Calculated properties

Crystal & Symmetry & Theory & Static permittivity & measured \\
\hline
Cs$_2$W$_3$O$_9$(TeO$_3$) & P6$_3$ & r2SCANh & 20.3 & - \\
LiMgPO$_4$ & Pnma & r2SCAN0 & 6.9 & static permittivity = 6.4 (ceramic, microwave, sintered at 950 C for 2 h) \\
alpha-SnSe & Pnma & RPBE & 22.7 & static permittivity = 45 (orthorhombic, distorted NaCl) \\
KClO$_4$ & Pnma & r2SCAN0 & 5.7 & static permittivity = 5.9 (298 K, at 2 MHz) \\